DFT results

## CoNi2Pd (No. 160)
DFT-PBE results
total magnetic moment per atom: 0.83 Bohr magnetons per atom

## GaN2Y (No. 141)
DFT-PBE results
mean atomic volume: 12.7 Å3/atom

## Cs3ZnCl5 (I4/mcm), +3% uniaxial strain along [110]
HSE06@PBE results
calculated band gap E_g: 5.83 eV

## Ba2SnPbO6 (P4/mmm), -2% biaxial strain in the (100) plane
DFT-PBEsol results
energy relative to the unstrained structure: 11.67 meV/atom
⟨σ_∥⟩ (tension positive): -6.403 GPa